formula  space group  case  theory  remark  average distance between the defect Si atom and 4 neighboring Si atoms [Å]
4H-SiC  P6₃mc  Cl substitutional on C complexed with antisite Si on the C sublattice, polytype 4H, total charge Q = +1, local symmetry Cs  RPBE at r2SCAN's lattice  the structure may be metastable in r2SCAN  2.147